Compound  Case  Functional  Remark  non-dissociative adsorption energy (negative if bound) [eV]
model SiOCH: methylated a-SiO2, 2.8 Si-CH3 nm⁻², 1.4 OH nm⁻²  tetrakis(dimethylamido)hafnium adsorbed, A = 1.45 nm² per cell  r2SCAN+rVV10  not checked against measurements; one patch of a glass that a learned potential made; the slab may have a lower form  -1.24